| formula | space group | system | theory | calculated occupied-unoccupied gap [eV] |
|---|---|---|---|---|
| orthorhombic BaAu2GeTe4 | I222 | Al_Ge, 1 out of 4 | PBEsol | 0.000 |